Computed values

Within HSE06-D3(BJ)//r2SCAN+rVV10, butanal adsorbed on amorphous SiO2 with 4.1 OH per nm² (1.45 nm² cell) (remark: not checked against measurements; one patch of a glass that a learned potential made; the slab has a lower form) is found to have a non-dissociative adsorption energy (negative if bound) of -1.23 eV.
Within transition-state theory on optB88-vdW//r2SCAN+rVV10, the reaction Ru(tmm)(CO)3 → Ru(tmm)(CO)2* + CO* (Ru(tmm)(CO)3 = tricarbonyl(trimethylenemethane)ruthenium) at a full inhibitor layer of butanal (bound by butanal → C4H7O* + ½ H2; 5.9 per nm²), less one molecule per cell, on bare Mo(110) (1.54 nm² cell, gas at 10 Pa) (remark: not checked against measurements; a spectator ligand has slipped on or left its metal; from a constrained structure, not a true saddle; the inhibitors move aside, over an unknown barrier; the top may be a constrained point on the way into the layer; with estimated vibrations) is found to have a decadic logarithm of the reverse reaction rate constant, k in s⁻¹, at 250 °C of -2.1.